Beryllium replacing gallium in GaInO4Zn (R3m) (ordered model, charge +1) was studied in PBEsol (partly with r2SCAN force constants) + T-matrix (remark: not checked against measurements; the defect's scattering is probably a little low; a charged defect's resonance can depend on the cell's size; the real, disordered material conducts heat much less well), where its lowest resonant phonon-scattering frequency (sharp or broad, from the scattering phase shifts) equals 2.1 THz. Within PBEsol (partly with r2SCAN force constants) + T-matrix, Ru on Si's site in 3C-SiC (F-43m) (neutral) (remark: not checked against measurements; from a small supercell, whose images affect the defect strongly) is found to have a lowest resonant phonon-scattering frequency (sharp or broad, from the scattering phase shifts) of 4.1 THz. A zinc interstitial defect in AsGa (charge +2) was studied in r2SCAN + T-matrix (remark: not checked against measurements; the defect's scattering is probably a little low; a charged defect's resonance can depend on the cell's size), where its lowest resonant phonon-scattering frequency (sharp or broad, from the scattering phase shifts) equals 3.5 THz. Within r2SCAN + T-matrix, tin replacing aluminum in AlN (charge -1) (remark: not checked against measurements; the defect's scattering is probably a little low; a charged defect's resonance can depend on the cell's size) is found to have a lowest resonant phonon-scattering frequency (sharp or broad, from the scattering phase shifts) of 2.4 THz. Within HSE06 (partly with r2SCAN force constants) + T-matrix, oxygen replacing phosphorus in B3 AlP (charge +1, O relaxed off the site) (remark: not checked against measurements; the defect's scattering is probably a little low; a charged defect's resonance can depend on the cell's size) is found to have a lowest resonant phonon-scattering frequency (sharp or broad, from the scattering phase shifts) of 6.4 THz. Within PBEsol (partly with r2SCAN force constants) + T-matrix, a titanium interstitial defect in cubic AsB (F-43m) (charge +1, 3 unpaired electrons) (remark: not checked against measurements; leaves out scattering by the defect's spin or reorientation) is found to have a lowest resonant phonon-scattering frequency (sharp or broad, from the scattering phase shifts) of 6.5 THz. Within r2SCAN + T-matrix, a sodium interstitial defect in Si (charge +1) (remark: not checked against measurements) is found to have a lowest resonant phonon-scattering frequency (sharp or broad, from the scattering phase shifts) of 7.2 THz. An arsenic interstitial defect in GaN (charge +3) was studied in HSE06 (partly with r2SCAN force constants) + T-matrix (remark: not checked against measurements; the defect's scattering is probably a little low; a charged defect's resonance can depend on the cell's size), where its lowest resonant phonon-scattering frequency (sharp or broad, from the scattering phase shifts) equals 2.5 THz. Within r2SCAN + T-matrix, F on C's site in C (Fd-3m) (neutral, 1 unpaired electron) (remark: not checked against measurements; leaves out scattering by the defect's spin or reorientation) is found to have a lowest resonant phonon-scattering frequency (sharp or broad, from the scattering phase shifts) of 9.3 THz. Within HSE06 (partly with r2SCAN force constants) + T-matrix, antimony replacing aluminum in α-Al2O3 (R-3c) (neutral) (remark: not checked against measurements) is found to have a lowest resonant phonon-scattering frequency (sharp or broad, from the scattering phase shifts) of 3.8 THz. Ta on Ga's site in alpha-Ga2O3 (R-3c) (charge +2) was studied in PBEsol (partly with r2SCAN force constants) + T-matrix (remark: not checked against measurements; the defect's scattering is probably a little low; a charged defect's resonance can depend on the cell's size), where its lowest resonant phonon-scattering frequency (sharp or broad, from the scattering phase shifts) equals 2.8 THz.